{"formula": "cubic ruthenium aluminide", "sg": "Pm-3m", "case": "Ta(Ru) center, chemical potentials bounded by the elemental phases or spontaneous vacancy formation, competing compounds not considered", "xc": "RPBE on r2SCAN geometries", "remark": "not checked against measurements", "solution energy of Ta under Ru-rich conditions, relative to bulk Ta [eV]": 0.59, "solution energy of Ta under Al-rich conditions, relative to bulk Ta [eV]": -0.68}
{"formula": "intermediate species in the vapor-phase ligand exchange of AlH(CH₃)₂ with BH₃ producing AlH₂(CH₃) and BH₂CH₃", "case": "singlet spin state, old bonds retained alongside the new", "xc": "ωB97X-D3(BJ)", "S − ΣS(free reactants) at 298 K, 1 bar [J/(mol K)]": -161.6, "r(Al–B) for the extra bond linking the two reactants [angstrom]": 2.17, "Al-B MBO (additional reactant–reactant bond)": 0.35, "Hirshfeld charge of the first reactant fragment [e]": 0.22}